Computed values

## potassium manganese chloride [#11]
MACE-MPA-0 (machine-learned potential) results
remark: not the ground state
lowest zone-center optical phonon frequency (negative if imaginary): -25.13 1/cm

## KClF6 [#148]
PET-MAD-S 1.6+D3(BJ) (machine-learned potential) results
lowest zone-center optical phonon frequency (negative if imaginary): 71.47 1/cm

## MoTa2Ti6 [#147]
PET-OMat-S (machine-learned potential) results
lowest zone-center optical phonon frequency (negative if imaginary): 40.11 1/cm

## NbTiCAs [#187]
PBEsol results
lowest zone-center optical phonon frequency (negative if imaginary): 130.9 1/cm

## NiSn6Bi [C2/m]
PBEsol results
lowest zone-center optical phonon frequency (negative if imaginary): 12.39 1/cm

## Co3Ti2Ge [#194]
PBEsol results
lowest zone-center optical phonon frequency (negative if imaginary): 57.35 1/cm

## TiTaAl2C4 [C2/m]
PET-OMat-S (machine-learned potential) results
lowest zone-center optical phonon frequency (negative if imaginary): 115.6 1/cm

## ordered Cd0.2Hg0.8Se0.4Te0.6 [#119]
PBEsol results
lowest zone-center optical phonon frequency (negative if imaginary): 18.16 1/cm

## Hf3Fe2Si4 [#12]
PBEsol results
lowest zone-center optical phonon frequency (negative if imaginary): 95.89 1/cm

## Fe2Pt4Ni3 [C2/m]
PBEsol results
lowest zone-center optical phonon frequency (negative if imaginary): 86.13 1/cm

## AlCu2PtSc4 [#166]
PET-MAD-S 1.6 (machine-learned potential) results
lowest zone-center optical phonon frequency (negative if imaginary): 60.80 1/cm

## FeCo4Pt5 [Pmmm]
EAM (force field) results
lowest zone-center optical phonon frequency (negative if imaginary): 39.91 1/cm

## PdMn2Sc3Ge3 [#38]
MACE-MPA-0 (machine-learned potential) results
remark: not the ground state
lowest zone-center optical phonon frequency (negative if imaginary): 95.62 1/cm

## CuPt2Y [#139]
MACE-MPA-0 (machine-learned potential) results
lowest zone-center optical phonon frequency (negative if imaginary): 84.55 1/cm

## SbAt3 [#148]
rVV10 results
lowest zone-center optical phonon frequency (negative if imaginary): 28.02 1/cm

## RuTaTi4 [#12]
PBEsol results
lowest zone-center optical phonon frequency (negative if imaginary): 121.1 1/cm

## YLa2Mg5 [#139]
PBEsol results
lowest zone-center optical phonon frequency (negative if imaginary): 67.00 1/cm

## ZrFe6Ge4 [#166]
PBEsol results
remark: not the ground state
lowest zone-center optical phonon frequency (negative if imaginary): 83.41 1/cm

## ordered Ga0.5Al1.5NP [#156]
PBEsol results
lowest zone-center optical phonon frequency (negative if imaginary): 73.24 1/cm

## Mo5Ti3 [#12]
PBEsol results
lowest zone-center optical phonon frequency (negative if imaginary): 151.7 1/cm

## YGe2NbO6 [Amm2]
SevenNet-l3i5+D3(BJ) (machine-learned potential) results
lowest zone-center optical phonon frequency (negative if imaginary): 57.53 1/cm

## Zn2Pd6B [#225]
PBEsol results
lowest zone-center optical phonon frequency (negative if imaginary): -48.75 1/cm

## InZr4Sc [#65]
PET-OMat-S (machine-learned potential) results
lowest zone-center optical phonon frequency (negative if imaginary): 101.4 1/cm

## V11Ru [Immm]
PBEsol results
lowest zone-center optical phonon frequency (negative if imaginary): 162.0 1/cm

## AuPtCa2 [#123]
MACE-MPA-0 (machine-learned potential) results
lowest zone-center optical phonon frequency (negative if imaginary): 55.95 1/cm

## Pb2MgS3 [#71]
PBEsol results
lowest zone-center optical phonon frequency (negative if imaginary): -71.00 1/cm

## Mo3VTa2 [#123]
PBEsol results
lowest zone-center optical phonon frequency (negative if imaginary): 68.50 1/cm

## MnNiSn [P63/mmc]
PET-OMat-S (machine-learned potential) results
lowest zone-center optical phonon frequency (negative if imaginary): 50.12 1/cm

## Ir2MgO6 [#136]
PBEsol results
lowest zone-center optical phonon frequency (negative if imaginary): 103.3 1/cm

## Cd4HgSe5 [I-4m2]
PET-OMat-S (machine-learned potential) results
lowest zone-center optical phonon frequency (negative if imaginary): 23.94 1/cm

## In2Ir3V [#123]
PBEsol results
lowest zone-center optical phonon frequency (negative if imaginary): 49.91 1/cm

## NbVO4 [#51]
PBEsol results
lowest zone-center optical phonon frequency (negative if imaginary): 29.01 1/cm